Al4Cu3La2Pt (No. 115) / r2SCAN (remark: metallic, and in good metals electrons carry most of the heat) / Pugh's ratio B/G: 2.55 / longitudinal elastic wave velocity (vl): 4.60 km/s / shear-wave speed cs: 2.33 km/s / average acoustic velocity: 2.62 km/s / Debye temperature θD: 292 K / minimum lattice contribution to the thermal conductivity: 0.73 W/(m·K)
AgCu2Pd3 (No. 123) / r2SCAN / intraband plasma frequency: 6.45 eV / Fermi velocity vF (rms): 6.97 ×10⁵ m/s / ρ0 × λ: 9.32 ×10⁻¹⁶ Ω m² / lowest Drude plasma frequency: 5.81 eV / largest principal plasma frequency: 6.74 eV / best-axis ρλ: 8.02 ×10⁻¹⁶ Ω m²
TiRuSi (Ima2) / r2SCAN / formation energy: -0.92 eV per atom
Co14IrNi (No. 123) / r2SCAN / magnitude of the Co spin magnetic moment with spin-orbit coupling: 1.97 μ_B / magnitude of the Ni spin magnetic moment with spin-orbit coupling: 0.77 μ_B / magnitude of the Ir spin magnetic moment with spin-orbit coupling: 0.71 μ_B / total spin magnetization with SOC: 27.46 μB per formula unit
Zr4Ta2Ga3C3 (C2/c) / r2SCAN / 4d orbital population per Zr atom (occupied states): 2.9 / zirconium 4d band centre (filled states only, Fermi level at zero): -2.72 eV / 5d orbital population per Ta atom (occupied states): 3.8 / tantalum 5d band centre (filled states only, Fermi level at zero): -3.06 eV / 4s orbital population per Ga atom (occupied states): 1.2 / gallium 4s band centre (filled states only, Fermi level at zero): -6.20 eV
Fe6Ge4Li (No. 166) / r2SCAN / interband imaginary permittivity ε″ at 3 eV: 15 / interband imaginary permittivity ε″ at 5 eV: 9.9
MnAs4S7 (C2/m) / r2SCAN+rVV10 shifted to the HSE06 gap / calculated absorption threshold measured from the band-gap energy: 0.02 eV / threshold energy for direct absorption of 10 per micrometer: 1.41 eV / α_dir(589 nm): 47 per μm / ideal solar cell efficiency η (thickness L = 0.5 μm, direct absorption): 32.5 %
Co9HfMg2 (No. 166) / r2SCAN / ρ: 8.10 g/cc